DFT results

We ran SCAN+rVV10 on ZrPt₃Se₅Te₃ (space group P3m1) (remark: doubtful: it includes the strain energy of another functional's geometry) and found that its E_form is -0.59 eV atom⁻¹.